Q: What does r2SCAN meta-GGA give for Rb2IrCl2Br4 (#139)?
A: The volume is 30 Å³/atom.

Task: estimate the vdW-DF2 result for Y2SSe2 (#160).
Answer: volume 30 Å³/atom